Simulation summary

DFT-LDA run on ZrTaC2 (#123) (remark: doubtful: it includes the strain energy of another functional's geometry) finished: energy of mixing from ZrC and TaC in the Fm-3m structure = -8.003 meV/atom